Crystal; Symmetry; System; Method; Remark; Classical electron trapping barrier from configuration-coordinate potential energy curves, defect charge -1 before capture [eV]; non-radiative electron-capture barrier by Marcus theory, starting from charge state -1 [eV]
monoclinic HfO2; P21/c; interstitial N, net spin 0 μB at charge -1 and 1 μB at charge -2; HISS; "a lower electronic state was found; one charge is never the lowest (negative U); the carrier changes its orbital on the way; one vibration describes it poorly; from an extrapolated curve; such barriers missed their lab check, and real ones can be far lower"; 0.48; 0.34